First-principles data

r2SCAN meta-GGA predicts that the (010) surface of HfNb2MoC4 in C2/m (7.9 Å film) has a mean nearest-neighbour distance of 2.115 angstrom, a vertical distance between the film's topmost and bottommost nuclei of 6.370 angstrom and a minimum distance between any two atoms of 2.022 angstrom. r2SCAN meta-GGA gives the (010) facet of AgPt2Ru3 in Cm (8.1 Å slab) a mean nearest-neighbour distance of 2.577 angstrom, a vertical distance between the film's topmost and bottommost nuclei of 7.253 angstrom and a minimum distance between any two atoms of 2.443 angstrom. r²SCAN+D3(BJ) predicts that a freestanding sheet of SnVZrSe6 in Cm (2L) has a mean nearest-neighbour distance of 2.591 angstrom, a thickness between the outermost atoms of 9.449 angstrom and a mean interlayer distance of 6.114 angstrom. DFT (PBEsol) gives the (110) facet of Co2ZrHf3 in Pmc21 (3.8 Å slab) a mean nearest-neighbour distance of 2.497 angstrom, a vertical distance between the film's topmost and bottommost nuclei of 2.336 angstrom and a minimum distance between any two atoms of 2.469 angstrom. r2SCAN meta-GGA gives the (001) facet of PdTeI in P42/mmc (8.4 Å slab) a mean nearest-neighbour distance of 2.669 angstrom, a vertical distance between the film's topmost and bottommost nuclei of 6.177 angstrom and a minimum distance between any two atoms of 2.608 angstrom. DFT (PBEsol) predicts that a (10-10) slab of Ni3Ti3GeSi2 (thickness ≈ 10 Å, indices referred to the ordered cell, V substituted for the outermost Si) has a mean nearest-neighbour distance of 2.404 angstrom, a thickness between the outermost atoms of 9.471 angstrom and a d_NN between a substituted site and the rest of the film of 2.386 angstrom. r2SCAN meta-GGA gives the (100) facet of InLaO in P4/nmm (4.0 Å slab) a mean nearest-neighbour distance of 2.465 angstrom, a vertical distance between the film's topmost and bottommost nuclei of 1.964 angstrom and a minimum distance between any two atoms of 2.269 angstrom. r2SCAN meta-GGA predicts that the (001) facet of MoNaF6 in Fm-3m (8.3 Å slab) has a mean nearest-neighbour distance of 1.928 angstrom, a vertical distance between the film's topmost and bottommost nuclei of 8.095 angstrom and a minimum distance between any two atoms of 1.826 angstrom. DFT (PBEsol) predicts that the (10-11) surface of Ti2PdCu2Zn2 in R-3m (3.6 Å film) has a mean nearest-neighbour distance of 2.473 angstrom, a vertical distance between the film's topmost and bottommost nuclei of 2.951 angstrom and a minimum distance between any two atoms of 2.427 angstrom. DFT (PBEsol) predicts that the (001) facet of Ga2Au8Sc in C2/m (19.4 Å slab) has a mean nearest-neighbour distance of 2.739 angstrom, a vertical distance between the film's topmost and bottommost nuclei of 18.27 angstrom and a minimum distance between any two atoms of 2.680 angstrom. r2SCAN meta-GGA gives the (100) facet of WTi5Ge2Si2 in Cmmm (5.3 Å slab) a mean nearest-neighbour distance of 2.597 angstrom, a vertical distance between the film's topmost and bottommost nuclei of 4.084 angstrom and a minimum distance between any two atoms of 2.520 angstrom. r2SCAN meta-GGA predicts that the (100) surface of HfMoN2 in Pnma (8.1 Å film) has a mean nearest-neighbour distance of 2.067 angstrom, a vertical distance between the film's topmost and bottommost nuclei of 7.025 angstrom and a minimum distance between any two atoms of 1.829 angstrom. DFT (PBEsol) predicts that the (001) facet of PtEuGe in P213 (6.5 Å slab) (remark: doubtful: the cells may differ in a second way, such as a distortion that only some of them made, so their differences needn't come from the stated change) has a mean nearest-neighbour distance of 2.551 angstrom and a vertical distance between the film's topmost and bottommost nuclei of 5.996 angstrom. HSE06 hybrid DFT gives the (10-10) facet of K2RbI3 in P-3m1 (13.1 Å slab) a mean nearest-neighbour distance of 3.425 angstrom, a vertical distance between the film's topmost and bottommost nuclei of 11.73 angstrom and a minimum distance between any two atoms of 3.290 angstrom. r2SCAN meta-GGA gives the (10-11) facet of Al4Co3 in R-3m (3.4 Å slab) a mean nearest-neighbour distance of 2.345 angstrom, a vertical distance between the film's topmost and bottommost nuclei of 2.441 angstrom and a minimum distance between any two atoms of 2.306 angstrom. DFT (PBEsol) gives a (110) slab of Ru2MnTa3 (around 9 angstroms thick, outermost manganese swapped out for iron) a mean nearest-neighbour distance of 2.592 angstrom, a thickness between the outermost atoms of 6.700 angstrom and a d_NN between a substituted site and the rest of the film of 2.457 angstrom. r2SCAN meta-GGA gives the (010) facet of Co5FeZr6 in Cmmm (6.7 Å slab) a mean nearest-neighbour distance of 2.687 angstrom, a vertical distance between the film's topmost and bottommost nuclei of 4.557 angstrom and a minimum distance between any two atoms of 2.599 angstrom. r2SCAN meta-GGA predicts that the (10-10) facet of Ga4PtRu3 in R-3m (3.7 Å slab) has a mean nearest-neighbour distance of 2.464 angstrom, a vertical distance between the film's topmost and bottommost nuclei of 4.053 angstrom and a minimum distance between any two atoms of 2.385 angstrom. r2SCAN meta-GGA gives the (11-20) surface of Au2Cu3InSn6 in R-3 (11.2 Å film) a mean nearest-neighbour distance of 2.642 angstrom, a vertical distance between the film's topmost and bottommost nuclei of 9.750 angstrom and a minimum distance between any two atoms of 2.606 angstrom. r2SCAN meta-GGA predicts that the (010) surface of Rh3CuZn2 in Cmmm (18.9 Å film) has a mean nearest-neighbour distance of 2.557 angstrom, a vertical distance between the film's topmost and bottommost nuclei of 17.05 angstrom and a minimum distance between any two atoms of 2.526 angstrom. r2SCAN meta-GGA predicts that the (100) facet of GaAgLa6 in I4/mmm (13.3 Å slab) has a mean nearest-neighbour distance of 3.253 angstrom, a vertical distance between the film's topmost and bottommost nuclei of 10.93 angstrom and a minimum distance between any two atoms of 3.143 angstrom. r²SCAN+rVV10 predicts that a freestanding sheet of CrSeI in P21/m (1-layer) has a mean nearest-neighbour distance of 2.580 angstrom, a thickness between the outermost atoms of 3.269 angstrom, a lattice constant a of 3.761 angstrom and a lattice constant b of 6.595 angstrom. DFT (PBEsol) gives the (100) facet of Fe2La2O3S2 in I4/mmm (3.9 Å slab) a mean nearest-neighbour distance of 2.207 angstrom, a vertical distance between the film's topmost and bottommost nuclei of 4.331 angstrom and a minimum distance between any two atoms of 2.020 angstrom. r2SCAN meta-GGA predicts that the (11-20) facet of SnInSc4C2 in P-6m2 (5.0 Å slab) has a mean nearest-neighbour distance of 2.378 angstrom, a vertical distance between the film's topmost and bottommost nuclei of 3.141 angstrom and a minimum distance between any two atoms of 2.117 angstrom.